Simulation summary

Task: estimate the r2SCAN with spin–orbit coupling result for B2BaO4 (Imma, no. 74).
Answer: r2SCAN Eg w/ SOC 5.59 eV
Experiment gives B2BaO4 (β, R3c) a band gap of 6.43 eV (single crystal, 298 K, direct).

Task: estimate the r2SCAN with spin–orbit coupling result for As2BrLa3O7 (P42/mnm, no. 136).
Answer: r2SCAN Eg w/ SOC 3.51 eV

Task: estimate the r2SCAN with spin–orbit coupling result for C13H10Br2N2O (P21212, no. 18).
Answer: r2SCAN Eg w/ SOC 3.76 eV

Q: What does r2SCAN with spin–orbit coupling give for K2PdH4 (I4/mmm)?
A: The r2SCAN Eg w/ SOC is 3.00 eV.

Q: What does r2SCAN with spin–orbit coupling give for CsF3Zn (P63/mmc, no. 194)?
A: The r2SCAN Eg w/ SOC is 5.67 eV.

Q: What does r2SCAN with spin–orbit coupling give for TeSe2 (P1)?
A: The r2SCAN Eg w/ SOC is 0.55 eV.

Q: What does r2SCAN with spin–orbit coupling give for La2O2Se (I4/mmm, no. 139)?
A: The r2SCAN Eg w/ SOC is 2.82 eV.

Task: estimate the r2SCAN with spin–orbit coupling result for CuIP4Se4 (Cmce, no. 64).
Answer: r2SCAN Eg w/ SOC 1.75 eV